First-principles data

- hexagonal-diamond Ge (P63/mmc), neutral Ge vacancy, under +1.2% of biaxial strain in the (0001) plane, 36-atom cell, from the pure elements: DFT (PBEsol) defect formation energy 2.26 eV [measured: Ge (Fd-3m): vacancy formation energy = 2 eV (from quenched-in acceptor attributed to vacancy, quenching)]
- InSi2TaO8 (I-4m2), neutral O vacancy (2-fold site), 36-atom cell, from the pure elements: DFT (PBE) defect formation energy 5.47 eV
- FeAs2 (Pnnm), neutral Li interstitial, 24-atom cell, As-rich: PET-OMat-S (machine-learned potential) defect formation energy 1.03 eV
- Ge₂SiN₄ (#9), neutral germanium vacancy (V_Ge) (site 2 of 2), 28-atom cell, from the pure elements: PET-OMat-S (machine-learned potential) defect formation energy 7.67 eV
- HfTiSe₂Te₂ (#156), neutral titanium on the hafnium site (Ti_Hf), 24-atom cell, from the pure elements: r2SCAN+rVV10 (remark: doubtful: it includes the strain energy of another functional's geometry) defect formation energy 0.53 eV
- Hf₃TiS₈ (#10), neutral interstitial titanium (Tiᵢ), 24-atom cell, from the pure elements: r2SCAN meta-GGA (remark: doubtful: it includes the strain energy of another functional's geometry) defect formation energy -1.98 eV
- WMoSe₄, neutral molybdenum vacancy (V_Mo) in a sheet, 36-atom cell, from the pure elements: PET-OMat-S (machine-learned potential) defect formation energy 4.59 eV
- MoTe2, neutral Te vacancy in a sheet, 36-atom cell, Te-rich: r2SCAN meta-GGA (remark: doubtful: it includes the strain energy of another functional's geometry) defect formation energy 2.54 eV
- AlSi₂TaO₈ (#119), neutral interstitial oxygen (Oᵢ), 24-atom cell, from the pure elements: LAK (remark: doubtful: it includes the strain energy of another functional's geometry) defect formation energy 2.73 eV
- MoRu (#187), neutral ruthenium vacancy (V_Ru), 36-atom cell, Ru-rich: DFT (PBE) defect formation energy 2.76 eV
- TiWAl6 (C2/m), neutral N interstitial, 24-atom cell, from the pure elements: PET-OMat-S (machine-learned potential) defect formation energy -0.11 eV
- Si2N2O (Cmc21), neutral Li interstitial, 30-atom cell, from the pure elements: DFT (PBEsol) defect formation energy 1.92 eV
- CdZn3S2Se2 (P3m1), neutral Zn vacancy (next to 4 Se), 32-atom cell, from the pure elements: PBE+D3(BJ) (remark: doubtful: it includes the strain energy of another functional's geometry) defect formation energy 3.37 eV
- Ge₂BiSbS₅ (#160), neutral lithium interstitial defect (Liᵢ), 36-atom cell, from the pure elements: PET-OMat-S (machine-learned potential) (remark: doubtful: it includes the strain energy of another functional's geometry) defect formation energy -1.73 eV
- BiSb3Te6 (Cm), neutral Te vacancy (site 2 of 6), 30-atom cell, from the pure elements: DFT-LDA defect formation energy 1.52 eV
- Mg2Cd2ZnTe5 (Cm), neutral Zn-on-Cd antisite (site 1 of 2), 30-atom cell, from the pure elements: PET-OMat-S (machine-learned potential) defect formation energy 0.04 eV